First-principles data

- a-Al2O3 functionalized with OH at 7.2 groups/nm², surface Al atom (bonded to 5 O, and to F of the adsorbate; 2.0 Å below the adsorbate-free surface's top heavy atom) beside intact adsorbed SiMe3F, coverage 0.90 × 10¹⁴ cm⁻²: r2SCAN ΔSCF on r2SCAN+rVV10 geometries (remark: its lab check passed, but had no case like this; one small patch, and a learned potential made the glass; the surface is metastable, as it has a lower form) EB(Al 2p3/2) − EB(substrate Al 2p3/2) 0.92 eV, initial-state contribution to the substrate-referenced aluminum 2p3/2 binding-energy shift 0.73 eV, final-state relaxation term in BE(Al 2p3/2) − BE(substrate Al 2p3/2) 0.19 eV
- bare NiAl(110), surface Al atom (bonded to 6 Ni and 4 Al, and to O of the adsorbate; 0.1 Å above the adsorbate-free surface's top heavy atom) beside intact adsorbed H2O2, coverage 1.08 per nm²: RPBE ΔSCF on r2SCAN+rVV10 geometries (remark: its lab check passed, but had no case like this; at best metastable, as a reacted form is lower) EB(Al 2p3/2) − EB(substrate Al 2p3/2) 0.32 eV